Simulation summary

Task: estimate the PBEsol result for ZnPdV4 (P4/mmm) (with the lattice vectors of V4NiZn).
Answer: softest optical mode frequency at q = 0 (negative if unstable) 74.59 cm-1